DFT results

According to LAK, TeSe (P4/mmm) has a density of states within about 0.2 eV of the Fermi level of 0.547 states/eV per atom and a mean Fermi velocity of 14.36 10⁵ m/s.
According to r²SCAN, Hf$_2$SnSiO$_8$ (I$\bar{4}$m2) has an electron effective mass of 0.58 m_e.
At the PET-OMat-S (machine-learned potential) level, ordered In$_{0.25}$Ga$_{0.75}$Sb (P3m1) ((0001) biaxial strain, ε = +3%) shows an energy relative to the unstrained cell of 15.45 meV/atom and a mean in-plane stress, positive in tension of 2.463 GPa.
According to PBE, rocksalt YbSe (Fm$\bar{3}$m) (remark: doubtful) has a lattice constant a of 5.905 Å and a mean distance to the nearest neighbour of 2.952 Å. Experimentally, YbSe (Fm-3m) has a = 5.93 Å.